DFT results

Within r2SCAN meta-GGA, Ca2Au5Ga3 [Cmc21] is found to have a states at the Fermi level of 0.35 per eV per atom.

Within r2SCAN+U, Rb4AcNp3O12 [C2/m] is found to have a formation energy of -2.90 eV per atom.